Calculated properties

| crystal | symmetry | functional | crystallographic density D_x [g/cm3] | signed distance to the hull of all other phases (positive above) [meV per atom] | E_coh [eV atom⁻¹] |
|---|---|---|---|---|---|
| AgAlSn2P4 | I-4 | r²SCAN+rVV10 | 4.44 | 38 | 3.70 |